Computed values

At the ωB97X-D3(BJ) level, gaseous AsH(OiPr)2⁻ (doublet, anion of: diisopropoxyarsine) shows a Hirshfeld charge on the As atom of 0.02 e, a Hirshfeld charge on the lone H on the central As of -0.06 e, a least positive Hirshfeld charge on one isopropoxo ligand of -0.49 e, a most positive Hirshfeld charge on one isopropoxo ligand of -0.48 e, a Hirshfeld spin population on the As atom of 0.75 and a Hirshfeld spin population on the lone H on the central As of 0.02.
At the ωB97X-D3(BJ) level, gaseous AsMe2(NEt2) (name: (diethylamino)dimethylarsine) shows a Hirshfeld charge on the As atom of 0.22 e, a least positive Hirshfeld charge on one methyl ligand of -0.06 e, a most positive Hirshfeld charge on one methyl ligand of -0.05 e and a Hirshfeld charge on the diethylamido ligand of -0.11 e.